{"formula": "MgNiO₂", "sg": "P-6m2", "xc": "DFT-r2SCAN", "remark": "doubtful: the run may have ended in a false, metastable or unconverged electronic or spin state", "DOS within ~0.4 eV of E_F [states/eV per atom]": 0.311, "degree of spin polarisation around E_F [%]": -86.85}
{"formula": "WMoSTe3", "sg": "Pm", "case": "neutral Mo vacancy (8-fold site), 24-atom cell, from the pure elements", "xc": "r²SCAN+rVV10", "defect formation energy [eV]": 2.58}
{"formula": "C₂SbSc₃", "sg": "P6₃/mmc", "case": "niobium-for-scandium substitution (3-fold site), 1/18 substitution", "xc": "DFT-r2SCAN", "remark": "doubtful: the cells may differ in a second way, such as a distortion that only some of them made, so their differences needn't come from the stated change", "energy of substitution [eV]": -1.25}
{"formula": "AlBa₂Sn₃Zn₄", "sg": "P-4m2", "xc": "DFT-PBEsol", "DOS within ~0.4 eV of E_F [states/eV per atom]": 0.296}